Calculated properties

Q: What does rev-vdW-DF2 give for monoclinic Hf₂PtS₂Te₃Se in Cm, #8 (remark: doubtful: the cell and its end members may not have kept one structure)?
A: The mixing energy relative to Hf₂PtS₂Se₄ and Hf₂PtS₂Te₄ in the Cm structure is 46.68 meV/atom.